{"compound": "W(110) (clean surface)", "system": "reaction HfCp(NMe2)3 → C11H22HfN3* + H* (by C-H scission; HfCp(NMe2)3 = (cyclopentadienyl)tris(dimethylamido)hafnium) at a full inhibitor layer of isopropanol (bound by iPrOH → C3H7O* + ½ H2; 4.0 per nm²), supercell area of 1.48 nm²", "method": "rev-vdW-DF2//r2SCAN+rVV10", "remark": "not checked against measurements; the top may be a constrained point on the way into the layer", "TS energy relative to separated reactants [eV]": 1.39, "activation energy from the adsorbed state [eV]": 2.06, "change in transition-state energy due to the inhibitor (inhibited − uninhibited, most favorable site on each) [eV]": 4.06}
{"compound": "alpha-quartz SiO2", "space_group": "P3221", "system": "interstitial Cu, in its lowest form at each charge", "method": "hybrid DFT (HSE06)", "remark": "the supercell may bias an open shell's anisotropy; not checked against measurements", "lowest principal value of the elastic dipole tensor for q = +2, EF = E_VBM (positive = expansive) [eV]": -2.6, "middle principal elastic dipole moment at charge +2, Fermi level at VBM (sign convention: positive expands the crystal) [eV]": -1.5, "highest elastic dipole principal value for the defect with charge +2, Fermi level at the top of the valence band (expansion positive) [eV]": 3.3}
{"compound": "free-standing HfO2 slab (parent phase: tetragonal P42/nmc, orientation: (001), cation layers: 6)", "system": "2 O replaced with 2 NH per face per 25 Å² surface unit cell, indices based on a 3.6 × 3.6 × 5.2 Å unit cell", "method": "LDA on r2SCAN+rVV10 geometries", "remark": "not checked against measurements; it may have no barrier to the lower form; sensitive to the arrangement of H; only metastable", "absolute vacuum-level difference between the two surfaces [eV]": 0.00}
{"compound": "TiN(001)/amorphous HfO2/TiN(001) with an excess of 5.2 O atoms nm⁻²", "system": "Hf atom (bonded to 6 O at 2.05 to 2.19 Å; 3.0 Å from the defect's centre; 2.9 Å into the amorphous HfO2 from the electrode's outer plane) at an N vacancy (in the electrode's outer plane) in a stack", "method": "DFT (r2SCAN)", "remark": "one small model of the interface; the stack has a lower, rebuilt form; atoms move off their sites", "ground-state Bader charge of Hf [e]": 2.70, "electron accumulation on the atom upon its core ionization, counted over bands within approx. 1 eV of the Fermi level": 0.33}
{"compound": "wurtzite Al0.67Sc0.33N with 50% Ga on the cation sublattice", "system": "zero stress, one Ga24Sc16Al8N48 SQS supercell, coherent switching path through the planar layered-hexagonal structure", "method": "r2SCAN+rVV10", "½ΔP on switching, c-axis component [μC cm⁻²]": 116.1, "anion switching displacement relative to the cations (mean) [Å]": 1.159, "average effective charge carried by an anion during switching [e]": -3.01}
{"compound": "amorphous SiBCN containing 8 atomic percent hydrogen (modeled as Si28B24N54C8H10)", "system": "reaction B-C + NH3 → B-NH2 + H-C of one molecule with one B-C bond, one typical scissile bond (1.62 Å), attack at B bearing 2 N and 1 C, leaving-group C attached to 3 B and 1 Si at 104°, 113° and 133° to the scissile bond", "method": "r2SCAN+rVV10", "remark": "the glass is a bond-switching model; this glass's gap and easiest reactions may be those of defects", "calculated Γ-point band gap of the cell before the molecule is introduced [eV]": 2.67, "calculated cell bandgap at the Γ point with the molecule adjacent, prior to reaction [eV]": 2.87, "calculated transition-state band gap at Γ [eV]": 2.55, "calculated zone-centre energy gap of the cell at the product geometry [eV]": 2.61}
{"compound": "gaseous Ru(PF3)3⁺", "system": "doublet, cation of: tris(trifluorophosphine)ruthenium", "method": "ωB97X-D3(BJ)", "stockholder (Hirshfeld) charge on Ru [e]": 0.28, "least positive Hirshfeld charge on one trifluorophosphine ligand [e]": 0.22, "most positive Hirshfeld charge on one trifluorophosphine ligand [e]": 0.25, "spin population (Hirshfeld) of the ruthenium atom": 0.96, "Hirshfeld spin population on each trifluorophosphine ligand": 0.01}
{"compound": "gaseous ZnCl2(C2H4)", "system": "name: dichloro(ethylene)zinc", "method": "CCSD(T)//ωB97X-D3(BJ)", "remark": "not checked against measurements", "vertical ionization energy [eV]": 11.00, "vertical electron affinity [eV]": 0.09, "AEA [eV]": 1.22, "vertical detachment energy of the anion [eV]": 2.34}
{"compound": "amorphous indium gallium zinc oxide with an atomic ratio of In:Ga:Zn = 1:1:2", "system": "O atom (bonded to 1 In and 3 Zn at 1.96 to 2.12 Å), quenched sample no. 5, free of defects", "method": "r2SCAN with semicore states", "remark": "such values missed their lab check; a learned potential made the glass", "NQCC C_Q for ¹⁷O [MHz]": 4.00}
{"compound": "Si dangling bond back-bonded to two O atoms and one Si atom near the SiO2/Si0.75Ge0.25(110) interface (Si0.75Ge0.25 strained to Si)", "system": "1.4 Å into the amorphous SiO2 from interface 1, total charge 0, reaction: Si• + H2O → Si-OH + H", "method": "r2SCAN+rVV10", "remark": "one path at one site in one model; the released atom ends up bonded, not free; an end point may not be fully relaxed; the path dips below its start; not checked against measurements", "EIS relative to neutral DB + H2O(g) [eV]": -0.50}
{"compound": "an isolated pair of neutral Sr and Ag atoms", "system": "lowest electronic state found, relative to the separate atoms", "method": "scalar-relativistic ωB97M-V", "remark": "not checked against measurements", "energy relative to the separated atoms at R = 1.3 Å [eV]": 54.86, "energy relative to the separated atoms at R = 1.4 Å [eV]": 36.49, "energy relative to the separated atoms at R = 1.5 Å [eV]": 24.48, "energy relative to the separated atoms at R = 1.6 Å [eV]": 16.45, "energy relative to the separated atoms at R = 1.8 Å [eV]": 7.436, "energy relative to the separated atoms at R = 2 Å [eV]": 3.217}
{"compound": "organosilicate glass (SiCOH) with one methyl group to each Si (modelled as Si22C22O33H66)", "system": "reaction Si-CH3 + HF → Si-F + CH4 of one molecule with one Si-CH3 bond, at one 1.84 Å bond picked as typical, with the attacked Si bonded to 3 O and 1 C, and the leaving C to 3 H and 1 Si at angles of 109°, 111° and 113° to the bond", "method": "rev-vdW-DF2 on r2SCAN+rVV10 geometries", "remark": "not checked against measurements; the glass is a bond-switching model", "energy of the unreacted molecule adjacent to the bond vs. the isolated molecule and guest-free glass [eV]": -0.40}